A sheet of MoSSe (+1.2% uniaxial strain along a shortest lattice vector) was studied in GGA-PBE (remark: without LO-TO splitting), where its highest optical phonon frequency at Γ equals 427 cm-1.

wurtzite AlP was studied in PET-OMat-S (machine-learned potential) (remark: without LO-TO splitting), where its highest optical phonon frequency at Γ equals 428 cm-1.

Sr5Al9 in R-3m (-1% biaxial strain in the (0001) plane) was studied in vdW-DF2, where its N(E) within ~0.4 eV of E$_F$ equals 0.454 states/eV per atom.

Re$_2$Zr in P6$_3$/mmc was studied in GGA-PBE, where its mean atomic volume equals 18 Å3/atom.